amorphous MoO3, OH coverage 4.1 nm⁻² (native MoOx model), methoxo(methyl)bis(methylcyclopentadienyl)hafnium adsorbed, 1.46 nm² cell
functional: HSE06-D3(BJ)//r²SCAN+rVV10
remark: not checked against measurements; a lower, reacted state exists; an electron probably moves on adsorption; one patch of a glass that a learned potential made
adsorption energy for molecular (undissociated) adsorption, negative if favorable: -0.93 eV

body-centered cubic Nb
functional: LAK
remark: not checked against measurements
AFS (sum of spin-up and spin-down): 76.1 Å⁻²
Fermi velocity averaged over the Fermi surface: 6.91 ×10⁵ m/s
g(EF), electronic density of states per atom at the Fermi level: 1.37 states/(eV atom)

crystalline InGaZnO4 (R3m) at a substitutional Ge doping level of 3.1×10²¹/cm³ (Ga-site fraction 25%), crystal with Ga and Zn in separate layers, periodic array of neutral dopants, at the undoped r2SCAN lattice, no spin-orbit coupling
functional: HSE06 on r²SCAN geometries
remark: this method missed its lab check
electron Drude effective mass: 0.607 m_0
plasma energy Ep without background dielectric screening: 2.64 eV

adsorbate-free W (110) facet, surface W atom (bonded to 10 W, and to O of the adsorbate; 0.1 Å above the adsorbate-free surface's top heavy atom) beside reacted AlMe2(OiPr) (split into C4H10AlO (on W) and CH3 (on W)), coverage 0.88 per nm²
functional: r²SCAN ΔSCF on r²SCAN+rVV10 geometries
remark: its lab check passed, but had no case like this; other products may be lower
tungsten 4f7/2 electron binding energy below the Fermi level after calibration against a single experimental peak: 31.51 eV
ΔBE(W 4f7/2) vs. the substrate peak: 0.12 eV
W 4f7/2 initial-state shift vs. the substrate line: 0.27 eV
final-state term of ΔEB(W 4f7/2) relative to the substrate peak: -0.15 eV

amorphous Al2O3 with 7.2 F per nm², surface Al atom (bonded to 4 O and 2 F; 2.7 Å below the surface's top heavy atom)
functional: HSE06 ΔSCF on r²SCAN+rVV10 geometries
remark: its lab check passed, but had no case like this; one small patch, and a learned potential made the glass; the surface is metastable, as it has a lower form
ΔBE(Al 2p3/2) vs. the substrate peak: 0.76 eV

bare Cu(111), tricarbonyl(trimethylenemethane)ruthenium adsorbed on a full inhibitor layer of CF3COOH (bound by CF3COOH → C2O2F3* + ½ H2; 6.1 per nm²), 1.48 nm² cell
functional: r²SCAN+rVV10
shortest C–F distance between the molecule and an inhibitor (C in the molecule, F in the inhibitor): 3.11 Å
precursor Ru height above the top non-hydrogen atom of the undisturbed layer: 4.4 Å
net Bader charge on the adsorbed molecule: 0.05 e

α-cristobalite SiO2(101) with 2.4 OSiMe3 and 2.4 OH per nm², intact adsorbed BF3, coverage 0.61 per nm²
functional: r²SCAN on r²SCAN+rVV10 geometries
remark: one of several forms of this termination
change in vacuum level on adsorption (after minus before): 0.33 eV

hexagonal LaAuCd in P-62m, #189, r2SCAN structure
functional: r²SCAN + spin-orbit coupling
Fermi velocity averaged over the Fermi surface: 4.07 ×10⁵ m/s

surface reaction CH3C(CH2)NH2_ads → CH3C(CH2)NH_ads + H_ads on NiSi(111), Ni/Si termination
functional: r²SCAN+rVV10//rev-vdW-DF2
remark: not checked against measurements
ΔE_rxn (species adsorbed separately): -0.40 eV

reduced-density amorphous InGaZnO4 (ρ = 4.75 g cm⁻³), O atom (bonded to 3 In; 3.14 Å from the defect) at an O vacancy (charge 0; the missing O was bonded to 2 In and 1 Zn; nearest metals In at 1.8 Å, Zn at 2.2 Å, In at 2.5 Å, Ga at 3.3 Å and In at 3.6 Å)
functional: r2SCAN
remark: such values missed their lab check; a learned potential made the glass; includes a lasting rearrangement of the glass
¹⁷O quadrupole coupling C_Q (eQV_zz/h): 5.61 MHz
electric field gradient asymmetry parameter: 0.54

reaction Si(CH3)(OC(CH3)(CHC(CH3)(O)))* → acac* + SiCH3* on Ni(111), acac: acetylacetonate
functional: harmonic transition-state theory on r²SCAN+rVV10//rev-vdW-DF2
remark: the same calculation in rev-vdW-DF2 missed its lab check on barriers; the saddle has no imaginary mode on a rigid slab
base-10 logarithm of the forward reaction rate constant in s⁻¹ at 200 °C: 5.8
base-10 logarithm of the forward reaction rate constant in s⁻¹ at 300 °C: 7.0
base-10 logarithm of the forward reaction rate constant in s⁻¹ at 400 °C: 7.8
log10 of the reverse rate constant in s⁻¹ at 300 °C, per site at unit coverages: 8.2

the gas-phase ligand exchange WF6 + SiH2Cl2 → WHF5 + SiHCl2F
functional: CCSD(T)//ωB97X-D3(BJ)
remark: not checked against measurements
H(products) − H(reactants) at 298 K: 21.4 kJ mol⁻¹

GaN (wurtzite), Sc content 16.7% of all cation sites, adjacent basal planes filled in turn by Sc, stress-free, Ga40Sc8N48 cell, lowest unconstrained path found for polarization reversal in 48 formula units
functional: HSE06 on r²SCAN+rVV10 geometries
calculated bandgap energy (at the transition state): 3.25 eV

the gas-phase silylation MoOCl4 + Si2H6 → MoO(SiH3)Cl3 + SiH3Cl
functional: PW6B95-D3(BJ)//ωB97X-D3(BJ)
remark: not checked against measurements
H(products) − H(reactants) at 298 K: -61.5 kJ mol⁻¹

single Ru adatom on Ru(0001) with a 3:1 Ru:Zr mixed surface layer
functional: PBEsol
remark: not checked against measurements; the added element's arrangement is assumed
adatom migration barrier for hopping in the most favourable direction: 1.316 eV

OH* on Si-terminated IrSi(011) (setting with b < a < c)
functional: rev-vdW-DF2
remark: this method missed its lab check
formation energy relative to H2O(g) and H2(g): -1.25 eV